Compound; Space group; Functional; Remark; Mixing energy relative to MnNiS2O8 and MnPtS2O8 in the P-3m1 structure [meV atom⁻¹]
PtNiMn2S4O16; C2/m; DFT-r2SCAN; doubtful: it includes the strain energy of another functional's geometry; 9.852